AgInSe2 in P3m1, trigonal; r2SCAN+rVV10; mean energy of the filled selenium 4p states measured from the Fermi level -3.65 eV
CsSrBiBr6 in P312; r2SCAN+rVV10; CBM effective mass 1.00 m_e